DFT results

According to HISS+SOC, IrGe2 in P6/mmm, hexagonal has a V/N of 15.7 Å³ per atom.
According to hybrid DFT (HSE06), SiW in P4/nmm, tetragonal has a computed band gap E_g of 0.00 eV.